First-principles data

When SnB2TiSe6 in R-3 is calculated with r²SCAN, the E_f is -0.43 eV atom⁻¹.

We ran SCAN+rVV10 on rhombohedral Sn4Se7S in R3m and found that its E_f is -0.36 eV atom⁻¹.